SOGGA11 gives MoSrSe₄ in I4₁/a a theoretical E_gap of 0.56 eV.

rigid-ion Morse (force field) gives Zn₅CaO₆ in P31m an elastic stiffness coefficient c44 of 36.80 GPa, a Poisson's ratio (Hill) of 0.391, a longitudinal acoustic velocity (polycrystalline average) of 5.833 km/s, a polycrystalline transverse sound velocity of 2.464 km/s and an elastic-constant Debye temperature TD of 357.2 K.

PBEsol on HSE06 bands+SOC gives ScAl2N3 in Immm a mean mobility of electrons over crystal directions at 300 K of 310.4 cm2/V·s and a 300 K hole mobility μp, avg. over crystal directions of 232.9 cm2/V·s.

DFT-LDA predicts that InZnMo₄C₂ in P6̄m2 has a ΔHf of -0.08 eV atom⁻¹.